With G₀W₀@r2SCAN + r2SCAN+rVV10 relaxation energies, we obtain for a bromine-on-sulfur substitution (Br_S) in molybdenite (moly disulfide) [P63/mmc] (remark: not converged with the cell's size; not checked against measurements) a (+/0) CTL above the VBM of 0.95 eV.

With HSE06 hybrid DFT, we obtain for a tin-on-carbon substitution (Sn_C) in 3C-carborundum (remark: a charge may not be stable) a (3+/2+) CTL above the VBM of 0.17 eV and a (3+/2+) CTL below the CBM of 2.06 eV.